At the DFT (r2SCAN) level, C trapped at a vacancy of Ta in Ta2N (space group P-31m) (C next to 5 Ta, host N displaced off the lattice sites) shows a shortest carbon-tantalum distance of 2.11 Å, a distance from C to the nearest ideal N lattice site (vacant) of 0.03 Å and a C displacement from the center of the nearest Ta vacancy of 2.1 Å.